When HfZrNi (Fmmm) is calculated with r2SCAN, from the optical spectrum, the ħω_p (Drude) is 2.68 eV.